compound; symmetry; system; functional; remark; substitution energy [eV]
TiGeN2O; Cc; Ga substituting for Ge, 1 in 6; r²SCAN; -; 1.35
AlInPd4La2; P-3m1, trigonal; cadmium substituting for indium (CdIn), 1 in 4; OFR2; doubtful: it includes the strain energy of another functional's geometry; 0.45
HfTi2CN2; P-3m1, trigonal; phosphorus substituting for nitrogen (PN) (site 3 of 3), 1 in 16; MACE-MPA-0 (machine-learned potential); -; 3.61
NiTi2; Fd-3m, cubic; palladium substituting for nickel (PdNi), 1 in 8; SevenNet-0 (machine-learned potential); -; -0.40
TiLu2SiO7; Cm, monoclinic; sulfur substituting for oxygen (SO) (site 3 of 5), 1 in 21; SevenNet-l3i5+D3(BJ) (machine-learned potential); -; 3.63
Nb2TaN3; P-3m1, trigonal; zirconium substituting for niobium (ZrNb) (site 1 of 2), 1 in 16; r2SCAN+SOC; -; -1.07
Sn3Mg4Sr2Ge; C222, orthorhombic; antimony substituting for tin (SbSn) (4-fold site), 1 in 9; r²SCAN; doubtful: it includes the strain energy of another functional's geometry; -0.51
TiS2; I41/amd; Al substituting for Ti, 1 in 8; PBEsol; -; 2.09
Cd2Mg2S3Se; P3m1, trigonal; chlorine substituting for sulfur (ClS) (site 2 of 3), 1 in 12; PBEsol; -; 1.04
Au2RhSc; P4/mmm, tetragonal; tungsten substituting for scandium (WSc), 1 in 8; PBEsol; -; 4.82
Al16Pt7Ti6; Fm-3m, cubic; hafnium substituting for titanium (HfTi), 1 in 6; AM05; doubtful: it includes the strain energy of another functional's geometry; -0.33
wolframite TaInO4; -; lutetium substituting for tantalum (LuTa), 1 in 4; PBEsol; -; 4.07
Zn10Cu2Zr; P-1, triclinic; cadmium substituting for zinc (CdZn) (10-fold site), 1 in 20; SOGGA; doubtful: it includes the strain energy of another functional's geometry; 0.80
Pd4Sr2P3Sb; P-4m2, tetragonal; cadmium substituting for antimony (CdSb), 1 in 4; HSE06; -; 0.36
Al8Mo3; C2/m, monoclinic; lead substituting for aluminum (PbAl) (site 4 of 4), 1 in 24; PBEsol; -; 2.91
La5Si3O; P63/mcm, hexagonal; nitrogen substituting for oxygen (NO), 1 in 4; SevenNet-l3i5 (machine-learned potential); -; 3.11